monoclinic Au1 Rb1 Se1 Te2 (C2/c) was studied in r2SCANh, where its computed band gap equals 1.30 eV.
LaMnFeGe2 (I-4m2) was studied in MS1, where its density of states within about 0.2 eV of the Fermi level equals 0.580 states/eV per atom, its spin polarisation near the Fermi level equals -2.56 % and its largest spin moment on one atom equals 3.668 μB.